compound  functional  remark  computed energy gap excluding band tails [eV]
a-Ge21.5As24Se54.5  hybrid DFT (HSE06)  a learned potential made the glass  2.18